r²SCAN predicts that fluorite-type PtSn2 (biaxial ε∥ = -1.5%, (111) plane) has a density of states within about 0.2 eV of the Fermi energy of 0.318 states/eV per atom, a mean Fermi velocity ⟨vF⟩ of 9.009 10⁵ m/s, a strain energy per atom of 3.048 meV/atom and a mean in-plane stress σ∥ (positive = tensile) of -1.540 GPa.

rVV10 predicts that MnVSe3 (P21/m) has a density of states within about 0.2 eV of the Fermi energy of 0.560 states/eV per atom and a max. atomic spin moment ms of 3.047 μB.

LDA predicts that tetraarsenic triselenide (As4Se3) (R-3m) (remark: doubtful: it relaxed to a cell whose proportions differ from the given one's by over 8%) has a V/N of 22.1 Å3/atom.

PBEsol gives VMnPd6 (P4/mmm) (at 10 GPa) a net magnetization of 0.58 μ_B/atom.